r2SCAN gives an O atom (bonded to 2 In and 1 Ga; 2.54 Å from the defect) at an O vacancy (charge +2; the missing O was bonded to 2 In and 2 Zn; nearest metals Zn at 2.1 Å, In at 2.3 Å, In at 2.4 Å, Zn at 2.6 Å and Ga at 3.2 Å) in amorphous InGaZnO4 (a-InGaZnO4) (remark: not checked against measurements; a learned potential made the glass; without the cell's charged background, about 0.2 eV higher per unit of positive charge; with the core hole its sign may differ) an initial-state O 1s binding-energy shift (relative to its element's mean in the defect-free film) of 0.08 eV and an initial-state O 1s binding-energy shift (relative to the same atom without the defect) of 0.61 eV.